Calculated properties

When the splitting of surface-bound Ta(CH3O)4(NH) into surface-bound Ta(CH3O)4 and NH on the nitrogen-terminated (10-11) face of the epsilon phase of TaN is calculated with RPBE//rev-vdW-DF2 (remark: this method puts whole depositions too far uphill), the reaction energy (each species adsorbed separately) is -1.17 eV.